DFT results

compound & case & method & remark & harmonic vibrational frequency (intensity-weighted average) [cm⁻¹] & harmonic vibrational frequency upon H-to-D isotopic substitution [cm⁻¹] \\
\hline
α-cristobalite SiO$_{2}$(101) slab bearing 4.9 single silanols (≡Si-OH) per square nanometer of surface & band of the C-C stretch of CH3 bonded to C (mixed with the rock of CH3 bonded to C; skeletal bend at C bonded to three C and N; the highest in wavenumber of 3 such; 4 modes per cell) at the reacting site after the step O-H* + Mo(NtBu)2(NMe2)2 → O-Mo(NtBu)2(NMe2)* + HNMe2, cell area 1.6 nm² & r²SCAN+rVV10 & such values missed their lab check in r2SCAN+rVV10; the product may have lower forms & 1231 & 1196 \\